[DFT (r2SCAN)] Th₅Pt₂In₄ [Pbam, No. 55]: heat of formation = -0.75 eV atom⁻¹